{"formula": "TiSn₃S₅Se₃", "sg": "Pm, no. 6", "case": "substitutional Sc on the Ti site, substitution level 1/4", "xc": "rVV10", "computed ε(lowest unoccupied) − ε(highest occupied) [eV]": 0.000}
{"formula": "Fr₂NaFeCl₆", "sg": "Fm3̄m, no. 225", "case": "neutral native Fe interstitial, simulation box of 30 atoms", "xc": "B3LYP", "computed ε(lowest unoccupied) − ε(highest occupied) [eV]": 0.000, "net spin magnetisation per cell [μ_B]": 17, "highest spin moment of any atom [μ_B]": 3.906}
{"formula": "InWO4F", "sg": "C2/m", "case": "P substituting for O (site 1 of 3), 1 in 16", "xc": "DFT-r2SCAN", "computed ε(lowest unoccupied) − ε(highest occupied) [eV]": 1.217}
{"formula": "MgC₂", "sg": "P4₂/mnm, no. 136", "case": "substitutional Ag on the Mg site, substitution level 1/16", "xc": "DD-r2SCANH", "computed ε(lowest unoccupied) − ε(highest occupied) [eV]": 2.627, "net spin magnetisation per cell [μ_B]": 1, "highest spin moment of any atom [μ_B]": 0.431}
{"formula": "In5GaP4Sb2", "sg": "P3m1", "case": "neutral In vacancy (site 3 of 5), 36-atom cell", "xc": "DFT-HSE06", "computed ε(lowest unoccupied) − ε(highest occupied) [eV]": 0.000}
{"formula": "Ge₇S₃SeTe₃", "sg": "P1, no. 1", "case": "substitutional Cu on the Ge site (next to 1 S and 2 Se), substitution level 1/14", "xc": "DFT (LDA)", "computed ε(lowest unoccupied) − ε(highest occupied) [eV]": 0.000}
{"formula": "CaV₂O₆", "sg": "C2/m, no. 12", "case": "substitutional Cr on the vanadium site, substitution level 1/6", "xc": "r2SCAN0", "computed ε(lowest unoccupied) − ε(highest occupied) [eV]": 4.428, "net spin magnetisation per cell [μ_B]": 1, "highest spin moment of any atom [μ_B]": 0.906}
{"formula": "Hg₅SSeTe₃", "sg": "Cm, no. 8", "case": "neutral Hg monovacancy (next to 4 Te), simulation box of 30 atoms", "xc": "DFT-HSE06", "remark": "doubtful: the moment doesn't fit the electron count, so bands are partly filled on this k-mesh", "computed ε(lowest unoccupied) − ε(highest occupied) [eV]": 0.000, "net spin magnetisation per cell [μ_B]": 0.998, "highest spin moment of any atom [μ_B]": 0.122}
{"formula": "La₂MoO₆", "sg": "P2₁/c, no. 14", "case": "substitutional Cr on the Mo site, substitution level 1/4", "xc": "PBEsol0", "computed ε(lowest unoccupied) − ε(highest occupied) [eV]": 3.147}
{"formula": "Ga₅Al₂P₇", "sg": "R3m, no. 160", "case": "neutral P monovacancy (site 3 of 7), simulation box of 42 atoms", "xc": "DFT-r2SCAN", "computed ε(lowest unoccupied) − ε(highest occupied) [eV]": 0.000}
{"formula": "SO3", "sg": "P21/c", "case": "H substituting for O (site 1 of 3), 1 in 24", "xc": "LMBJ", "computed ε(lowest unoccupied) − ε(highest occupied) [eV]": 5.332}
{"formula": "Mo₄S₅SeTe₂", "sg": "Pm, no. 6", "case": "neutral S monovacancy (site 2 of 5), simulation box of 24 atoms", "xc": "rVV10", "computed ε(lowest unoccupied) − ε(highest occupied) [eV]": 0.065}
{"formula": "RuAgF₆", "sg": "P3̄1c, no. 163", "case": "substitutional O on the F site, x_O = 8.33%", "xc": "DFT-HSE06", "computed ε(lowest unoccupied) − ε(highest occupied) [eV]": 1.951, "net spin magnetisation per cell [μ_B]": 3, "highest spin moment of any atom [μ_B]": 1.888}
{"formula": "Na4NpO5", "sg": "I4/m", "xc": "DFT-HSE06", "computed ε(lowest unoccupied) − ε(highest occupied) [eV]": 4.053, "highest spin moment of any atom [μ_B]": 1.246}
{"formula": "spinel ZnGa2O4", "sg": "Fd-3m", "case": "Se substituting for Ga, 1 in 8", "xc": "DFT-r2SCAN", "computed ε(lowest unoccupied) − ε(highest occupied) [eV]": 1.122}
{"formula": "PbSnSSe", "sg": "R3m, no. 160", "case": "neutral native S interstitial, simulation box of 32 atoms", "xc": "MVS", "computed ε(lowest unoccupied) − ε(highest occupied) [eV]": 0.000}
{"formula": "Cs4FeO3", "sg": "P-1", "case": "neutral O interstitial, 32-atom cell", "xc": "GW (G0W0 from r2SCAN)", "computed ε(lowest unoccupied) − ε(highest occupied) [eV]": 1.586}
{"formula": "Li3IrO4", "sg": "P-1", "case": "Mg substituting for Li (site 1 of 2), 1 in 18", "xc": "MS0", "computed ε(lowest unoccupied) − ε(highest occupied) [eV]": 0.000}
{"formula": "Mn₂CoAl", "sg": "F4̄3m, no. 216", "case": "substitutional Pd on the Co site, substitution level 1/8", "xc": "LC-ωPBE", "computed ε(lowest unoccupied) − ε(highest occupied) [eV]": 0.000}
{"formula": "pilsenite (Bi₄Te₃)", "case": "substitutional Sn on the Bi site (6-fold site), substitution level 1/16", "xc": "DFT-PBEsol", "computed ε(lowest unoccupied) − ε(highest occupied) [eV]": 0.000}
{"formula": "scheelite HfGeO₄", "case": "substitutional Re on the Hf site, substitution level 1/10", "xc": "vdW-DF", "computed ε(lowest unoccupied) − ε(highest occupied) [eV]": 0.934}
{"formula": "pyrite-type PbO2", "sg": "Pa-3", "case": "Cu substituting for Pb, 1 in 8", "xc": "DFT-PBEsol", "computed ε(lowest unoccupied) − ε(highest occupied) [eV]": 0.000}
{"formula": "ordered InP₀.₇₅Sb₀.₂₅", "sg": "Amm2, no. 38", "case": "substitutional As on the Sb site, substitution level 1/4", "xc": "DFT-PBEsol", "computed ε(lowest unoccupied) − ε(highest occupied) [eV]": 0.000}
{"formula": "Ag2In2STe3", "sg": "C2", "case": "O substituting for S, 1 in 4", "xc": "DFT-PBEsol", "computed ε(lowest unoccupied) − ε(highest occupied) [eV]": 0.000}